Calculated properties

DFT-PBEsol predicts that the (010) face of Fe5Si (#65) (d_slab = 11.8 Å) has a work function φ of 5.2 eV. DFT-PBEsol predicts that the (101) surface of Sr5Au4Ge (P4/mmm) (11.0 Å film) has a work function φ of 3.3 eV. DFT-HSE06 gives the neutral Ac vacancy in K2AcLaS4 (#10) (32-atom supercell, elemental reference states) (remark: doubtful: it includes the strain energy of another functional's geometry) a formation energy E_f of 11.2 eV. DFT-r2SCAN gives Mn5Si3-type Ti5Si3 a mean density of states in a window of roughly ±0.4 eV centred on EF of 0.638 states/eV per atom. DFT-PBEsol predicts that a (101)-cut slab of MgSc4Ag (thickness ~13 Å, Zr replacing the outermost Sc atoms) has a mean density of states in a window of roughly ±0.2 eV centred on EF of 1.476 states/eV per atom. rev-vdW-DF2 gives a (110)-cut slab of MgYPt2 (thickness t ≈ 7 Å) a work function φ of 4.1 eV. DFT-PBEsol predicts that Cr4GeC2As (P-6m2) has a calculated E_gap of 0.0 eV. DFT-r2SCAN gives PtCuO2 (#166) a lattice parameter a of 2.905 Å, a length of lattice vector c of 18.11 Å, a crystallographic density Dx of 10.94 g/cm³, a ⟨dNN⟩ of 1.961 Å and an average distance from Pt to its 2 nearest neighbors of 1.952 Å. DFT-r2SCAN predicts that the (100) surface of NiZrP2 (P4/nmm) (5.4 Å film) has a ⟨dNN⟩ of 2.367 Å, a film thickness t from the outermost nuclear positions of 3.755 Å and a minimum atomic pair distance r_min of 2.138 Å. DFT-r2SCAN gives VGe (#198) a lattice parameter a of 4.843 Å, a crystallographic density Dx of 7.226 g/cm³, a ⟨dNN⟩ of 2.448 Å and a minimum atomic pair distance r_min of 2.448 Å. DFT-r2SCAN gives Sr3FeSn2O9 (#164) a net spin moment of 0.3 μB per atom. DFT-r2SCAN gives a Li substitutional on Pt in alpha-Pt2Si (1 of 32 replaced) a substitutional energy of 0.7 eV. DFT-r2SCAN gives a (110)-cut slab of VFe2Pt3 (~8 Å thick ({110} of the parent tetragonal lattice)) (remark: doubtful) a work function φ of 4.9 eV. MACE-MPA-0 (machine-learned potential) gives FePt4Ni4 (#139) a stiffness matrix element C44 of 123.7 GPa, a Poisson's ratio (Voigt–Reuss–Hill average) of 0.325, a polycrystalline P-wave velocity of 4.821 km/s, an aggregate shear-wave velocity VS of 2.453 km/s and an elastic-constant Debye temperature TD of 345.3 K. r²SCAN+SOC gives the neutral Mg vacancy (next to 1 Ir, 3 Mg and 12 Zn) in Mg3IrZn8 (#8) (36-atom supercell, elemental reference states) (remark: doubtful: it includes the strain energy of another functional's geometry) a formation energy E_f of 1.1 eV. DFT-r2SCAN predicts that Sc2Pd8Zn2InGa3 (#71) has a mean density of states in a window of roughly ±0.4 eV centred on EF of 0.347 states/eV per atom and a mixing enthalpy with respect to Immm ScPd4ZnGa2 and Immm ScPd4ZnIn2 of 3.977 meV per atom. optB88-vdW gives a neutral Zr vacancy (site 1 of 3) in Zr2S3 (C2/m) (30-atom cell, S-rich) (remark: doubtful: it includes the strain energy of another functional's geometry) a formation energy E_f of -1.6 eV. r²SCAN+rVV10 gives Lu8O8H7F (#160) a volume per atom of 12 A^3/atom. DFT-PBEsol gives the (100) face of CoPt4Ni4 (#139) (d_slab = 7.9 Å) a net spin moment of 0.8 μB per atom. EAM (force field) predicts that the (100) face of Ag4Cu (#63) (d_slab = 4.0 Å) has a specific surface energy of 1.0 J/m^2. DFT-HSE06 gives the (100) surface of K2HgSeTe (P21/m) (15.9 Å film) a specific surface energy of 0.1 J/m^2. DFT-PBEsol gives Pt3In (#139) a mean density of states in a window of roughly ±0.2 eV centred on EF of 0.884 states/eV per atom and an average band velocity magnitude at EF of 3.357 10⁵ m/s. DFT-PBEsol gives Co3Cu4Al7 (P4/mmm) a DOS spin polarization near EF of 1.30 % and a largest atomic spin magnetic moment of 0.552 μ_B. DFT-PBEsol gives a Ta substitutional on Np in NpSi3 (#123) (1 of 8 replaced) a lattice parameter a of 3.964 Å, a length of lattice vector c of 3.902 Å, a ⟨d⟩ from the doped site to its 12 NNs of 2.760 Å and a relative change in volume per atom of -1.299 %.